Simulation summary

[HSE06 hybrid DFT] Ba₂SrLu₄O₉ (space group #146): excess enthalpy over a mechanical mixture of R3 Ba₃Lu₄O₉ and R3 Sr₃Lu₄O₉ = -10.30 meV per atom